{"formula": "V-phase Ti₄Ni₄Si₇", "xc": "r2SCAN", "volume [Å^3/atom]": 13}
{"formula": "tetragonal Ta₄GaSi", "sg": "P4/nbm", "xc": "r2SCAN", "G-modulus [GPa]": 131, "modulus of elasticity [GPa]": 328}